First-principles data

Calculations on electrons in Na2CuP [Cmcm] with r²SCAN + SOC (remark: The undoped crystal's own electrons and holes change the coefficient by 10 μV/K or more up to 10¹⁸ per cm³ at 900 K, and the second set's often at heavier doping and lower temperature too. Those values hang on the gap, and on giving electrons and holes the same relaxation time. r2SCAN usually makes a gap too narrow. HSE06 gives these bands a gap of 1.31 eV) yield a largest ratio of power factor to scattering time at 300 K with a thermopower of at least 100 μV/K in magnitude of 5.0 ×10¹⁰ W/(m K² s) and a largest ratio of power factor to scattering time at 600 K with a thermopower of at least 100 μV/K in magnitude of 29 ×10¹⁰ W/(m K² s).
With HSE06 hybrid DFT, we obtain for PbAl2Si2O8 [C2/c] an electronic contribution to the dielectric constant of 2.79, an optical refractive index of 1.67, a birefringence Δn of 0.022, a reflectance R (hν < Eg) of 0.063 and a clamped-ion polarisability of 16.0 Å³ per formula unit.
Calculations on Ti5Ru4Zn [P4/mmm] with r2SCAN meta-GGA yield a ħω_p,a of 3.0 eV and a c-axis plasma frequency of 1.9 eV.
Calculations on ZnInCrS4 [Imma] with r2SCAN meta-GGA yield an averaged Zn self-IFC of 89 N/m, an averaged In self-IFC of 147 N/m, an averaged Cr self-IFC of 174 N/m and an averaged S self-IFC of 140 N/m.